At the r2SCAN level, the Zr4Al3(11-22) surface (P6/mmm) shows a WF of 3.68 eV.

According to optB86b-vdW, DyClF2 (Cmcm) has an E_f of -3.72 eV/atom.

At the r2SCAN+rVV10 level, the BaCdSb2(401) surface (Pnma) shows a specific surface energy of 0.59 J m-2.

At the r2SCANh level, Tb2PbTe (I41/amd) shows a volume per atom of 30.4 Å³/atom.

At the r2SCAN+U level, Mn(BF4)F (C2/c) shows an E_f of -3.03 eV/atom.

At the r2SCAN level, In10Si2O19 (Pm) shows a shear modulus μ of 31 GPa and a Young modulus of 84 GPa.

At the r2SCAN level, RuPt8 (I4/mmm) shows a volumetric mass density of 20.09 g cm⁻³, an energy relative to competing phases of -1 meV per atom, an E_coh per atom of 5.76 eV/atom and a total DOS at the Fermi energy of 0.92 per eV per atom.

According to r2SCAN, Bi2TiO5 (Cmc21) has a volume per atom of 15.5 Å³/atom.

At the r2SCAN level, a neutral Fe vacancy defect in Ti2MnFe3 (P63/mmc) shows a vacancy-induced Δμ_tot of -2.25 μ_B.

According to r2SCAN, CuNi3O6 (Cmmm) has an incompressibility of 222 GPa.

At the r2SCAN level, Mg2Au (Pnma) shows a magnetization M of 0.00 μB per atom.

According to r2SCAN, the Sc3Sn(10-13) surface (P63/mmc) has a specific surface energy of 1.28 J m-2.